Simulation summary

r2SCAN+U+rVV10 predicts that VWO5 (C2/m) (remark: the magnetic order is undecided) has a total magnetic moment per atom of 0.1 μB per atom. r2SCAN gives Ti$_3$AgAu$_2$Al$_3$ (Cmcm, No. 63) (remark: the magnetic order is undecided) a total magnetic moment per atom of 0.0 μB per atom. r2SCAN gives NaHf2N3 (P63/mmc) a total magnetic moment per atom of 0.0 μB per atom. r2SCAN gives magnetoplumbite-type strontium hexagallate a total magnetic moment per atom of 0.0 μB per atom. r2SCAN+rVV10 predicts that Sn2OF2 (C2/m) has a total magnetic moment per atom of 0.0 μB per atom. r2SCAN gives lanthanum dicarbide (I4/mcm, No. 140) a total magnetic moment per atom of 0.0 μB per atom. r2SCAN predicts that lithium strontium germanate (I-42m, No. 121) has a total magnetic moment per atom of 0.0 μB per atom. r2SCAN gives Co$_3$Ir$_4$Al (P4/mmm, No. 123) a total magnetic moment per atom of 0.5 μB per atom.